Simulation summary

PBE run on PbRuO4 (P-421m) finished: volume = 13.5 Å³ per atom
PBEsol run on Co(111) surface (Fm3̄m, cubic), film thickness 8.0 Å finished: net moment = 1.69 μB per atom
GLLB-SC run on Ge(001) surface (P4₃2₁2, tetragonal), 5.4 Å film with H-terminated surfaces finished: calculated smallest direct gap = 2.805 eV
HSE06@PBE run on NbTaO₅ (P2₁/m, monoclinic) finished: calculated widest gap near the Fermi level = 3.750 eV, calculated gap between filled and empty levels = 3.750 eV
r2SCAN run on Co₂YGe₂(100) surface (I4/mmm, tetragonal), film thickness 5.9 Å finished: calculated band gap = 0.00 eV
MACE-MPA-0+D3(BJ) (machine-learned potential) run on ordered Hf₀.₆Zr₀.₄S₂ (C2/m, monoclinic) (remark: without LO-TO splitting) finished: top optical phonon = 332 cm⁻¹
LDA run on Ag₂Li(001) surface (P2/m, monoclinic), film thickness 13.5 Å finished: density of states within about 0.2 eV of the Fermi level = 0.310 states/eV per atom
PBEsol run on Sn2CGe (R3m), In substituting for Sn (3-fold site), 1 in 14 finished: substitution energy = -0.44 eV